At the HSE06-D3(BJ)//r²SCAN+rVV10 level, the reaction O-H* + GaCl3 → O-GaCl2* + HCl at a full inhibitor layer of aniline (bound by aniline + OH* → C6H6N* + H2O; 4.2 per nm²), less one molecule per cell, on amorphous HfO2 with 6.7 OH per nm² (1.19 nm² cell) (remark: not checked against measurements; one patch of a glass that a learned potential made) shows an E_TS relative to the separated reactants of -0.64 eV, an E_TS − E_IS, with the adsorbed state as initial state (IS) of 0.59 eV, a ΔE‡ shift of the TS level by the inhibitor (inhibited − uninhibited, best site on each) of 0.71 eV, a reaction energy from the separated reactants to the adsorbed products of -1.13 eV and a net reaction energy with reactants and products at infinite separation of -0.77 eV.